Simulation summary

Q: What does GGA-PBEsol give for ordered Ti<sub>0.5</sub>Zr<sub>0.5</sub>S<sub>2</sub> (R-3m, rhombohedral) (under an applied pressure of 10 GPa)?
A: The density of states within about 0.4 eV of the Fermi energy is 0.394 states/eV per atom.

Task: estimate the r2SCAN+rVV10 result for LiLaVO<sub>4</sub> (P4/nmm, tetragonal) (FM ordering) (remark: doubtful: it relaxed to a cell whose proportions differ from the given one's by over 8%).
Answer: density of states within about 0.4 eV of the Fermi energy 0.184 states/eV per atom, degree of spin polarisation around E<sub>F</sub> 99.36 % and highest spin moment of any atom 0.709 μ_B